trigonal Nb2LiNaS4 (space group #164) was studied in DFT (PBEsol) (remark: without LO-TO splitting), where its highest Γ-point phonon frequency equals 429 cm^-1.
trigonal YCa2Se3 (space group #164) was studied in MACE-MPA-0 (machine-learned potential) (remark: without LO-TO splitting), where its highest Γ-point phonon frequency equals 205 cm^-1.
rhombohedral PdLi2Br6 (space group #148) was studied in BEEF-vdW (remark: without LO-TO splitting), where its highest Γ-point phonon frequency equals 329 cm^-1.
Within PET-OMAD-S (machine-learned potential), orthorhombic Ag3Au2 (space group #71) (remark: without LO-TO splitting) is found to have a highest Γ-point phonon frequency of 155 cm^-1.
Within N12, monoclinic SnCdAg2Se3Te (space group #8) (remark: without LO-TO splitting) is found to have a highest Γ-point phonon frequency of 217 cm^-1.
Within SevenNet-l3i5 (machine-learned potential), rhombohedral In2YAgI6 (space group #146) (remark: without LO-TO splitting) is found to have a highest Γ-point phonon frequency of 142 cm^-1.
Zr3Co2Cu3 (space group P-62m) was studied in MACE-MPA-0 (machine-learned potential) (remark: without LO-TO splitting), where its highest Γ-point phonon frequency equals 201 cm^-1.
Within rVV10, monoclinic C5H6O2 (space group #14) (under 1.5 GPa) (remark: doubtful: the cell isn't fully relaxed; without LO-TO splitting) is found to have a highest Γ-point phonon frequency of 3144 cm^-1.
Within r2SCAN meta-GGA, trigonal Zn2KCsAs2 (space group #164) (remark: without LO-TO splitting) is found to have a highest Γ-point phonon frequency of 238 cm^-1.
Within DFT (PBEsol), Al2SSeTe (space group Cm) (remark: doubtful: two programs disagree under PBEsol; without LO-TO splitting) is found to have a highest Γ-point phonon frequency of 409 cm^-1.
SrMgAg2Au3 (space group C2) was studied in DFT (PBEsol) (remark: without LO-TO splitting), where its highest Γ-point phonon frequency equals 280 cm^-1.
Within SevenNet-0 (machine-learned potential), BaMg2As2O8 (space group R-3) (remark: without LO-TO splitting) is found to have a highest Γ-point phonon frequency of 869 cm^-1.